PBEsol run on ordered Ba1.5Ca0.5HfSe4 [P-3m1] finished: ΔE_f = -1.6 eV per atom
optB88-vdW run on ordered Ba0.5Sr0.5LaNO [R3m], ordered R3m structure with 10% unlike-atom pairs (remark: doubtful: it includes the strain energy of another functional's geometry) finished: ΔE_f = -2.3 eV per atom
mBEEF run on Co5B2 [Cmmm] (remark: doubtful: it includes the strain energy of another functional's geometry) finished: ΔE_f = -0.1 eV per atom
PBEsol run on ordered LuAs0.125P0.375Sb0.5 [I4/mmm] finished: ΔE_f = -1.2 eV per atom
r2SCAN+rVV10 run on PtNi3S6 [R3] finished: ΔE_f = -0.4 eV per atom
PET-OMat-S (machine-learned potential) run on Sn3Ni2 [P-3m1] finished: ΔE_f = -0.1 eV per atom
SCAN run on Ba2Ru2O7 [Fd-3m] (remark: doubtful: it includes the strain energy of another functional's geometry) finished: ΔE_f = -1.7 eV per atom
RPA@r2SCAN run on KTlI2 [R-3m] finished: ΔE_f = -1.3 eV per atom
rSCAN run on Sc2YSe [R3m] (remark: doubtful: it includes the strain energy of another functional's geometry) finished: ΔE_f = -0.9 eV per atom
MS-PBEl run on LaFeIrGa2 [I-4m2] (remark: doubtful: it includes the strain energy of another functional's geometry) finished: ΔE_f = -0.5 eV per atom
r2SCAN run on Cu13Co2 [C2/m] finished: ΔE_f = 0.1 eV per atom
vdW-DF-cx run on BaPbZn2O2S2 [P3m1] finished: ΔE_f = -1.5 eV per atom
r2SCAN run on Cu2In3Si2 [C2/m] finished: ΔE_f = 0.2 eV per atom
r2SCAN run on InGa4AlP6 [Pmm2] finished: ΔE_f = -0.5 eV per atom
PET-MAD-S 1.6 (machine-learned potential) run on ordered RaSrSi0.5Ge0.5 [P-4m2] finished: ΔE_f = -0.5 eV per atom
WC run on B4P2AsSb [P3m1] (remark: doubtful: it includes the strain energy of another functional's geometry) finished: ΔE_f = 0.0 eV per atom
r2SCAN run on LuCuSSe [C2/m] finished: ΔE_f = -1.5 eV per atom
MACE-MPA-0 (machine-learned potential) run on Sr2ScNbO6 [C2/m] finished: ΔE_f = -3.2 eV per atom
HSE06 run on ordered CaAl1.5Ga2.5 [Amm2] (remark: doubtful: it includes the strain energy of another functional's geometry) finished: ΔE_f = -0.3 eV per atom
SG4 run on TlGaSTe [P3m1] (remark: doubtful: it includes the strain energy of another functional's geometry) finished: ΔE_f = -0.2 eV per atom
r2SCAN run on Mo4Mn5CrCo2 [C2/m] (remark: doubtful: a missing or small moment may come from starting with too little spin, or none) finished: ΔE_f = 0.2 eV per atom
optB86b-vdW run on Pb2Ti3O8 [C2/m] (remark: doubtful: it includes the strain energy of another functional's geometry) finished: ΔE_f = -2.7 eV per atom
HSE06 run on Sr2SiO4 [I4/mmm] finished: ΔE_f = -2.9 eV per atom [experimental value: Sr2SiO4 (phase not stated): formation enthalpy = -2304.5 kJ/mol (298 K)]
r2SCAN run on SrLaPSe [R3m] finished: ΔE_f = -2.0 eV per atom
PBEsol run on ordered Ti0.5Hf2.5Ta2 [P4/mmm] finished: ΔE_f = 0.2 eV per atom
PET-OMat-S (machine-learned potential) run on CoCuAl3 [I4mm] (remark: doubtful: it relaxed to a cell whose proportions differ from the given one's by over 8%) finished: ΔE_f = -0.3 eV per atom
vdW-DF3-opt2 run on Hf2MoSiC4 [P3m1] finished: ΔE_f = 0.0 eV per atom
WC run on KH2PO3S [Cm] finished: ΔE_f = -1.5 eV per atom
AM05 run on Mg4CrSTe4 [I-4] (remark: doubtful: it includes the strain energy of another functional's geometry) finished: ΔE_f = -0.6 eV per atom
HSE06 run on MgZrCoIn [F-43m] finished: ΔE_f = 0.0 eV per atom
SCAN run on ordered LuTa0.5Nb0.5O4 [P2] (remark: doubtful: it includes the strain energy of another functional's geometry) finished: ΔE_f = -3.5 eV per atom
AM05 run on NiFeCo6 [Cmmm] (remark: doubtful: it includes the strain energy of another functional's geometry) finished: ΔE_f = 0.0 eV per atom